DFT results

Q: What does PBEsol at r²SCAN's lattice give for a defect pair of a substitutional Cl impurity at the Se site and a substitutional N impurity at the Se site (Cl_Se–N_Se) in cubic ZnSe (defect charge 0, Cs point symmetry)?
A: The ⟨d(N–Zn)⟩ (defect N, 4 neighbors, 64-site cell, 1 k-point) is 1.960 Å.